{"compound": "monoclinic yttrium oxide", "system": "at 10 gigapascals", "method": "HSE06", "calculated smallest direct gap [eV]": 5.971, "median energy of the optical transitions [eV]": 11.04, "experiment": "Y2O3 (cubic, Ia-3) at ambient pressure: band gap = 5.6 eV"}
{"compound": "K2IrBr5", "space_group": "P4/mmm, #123", "method": "MACE-MPA-0 (machine-learned potential)", "volume [Å³ per atom]": 35.3}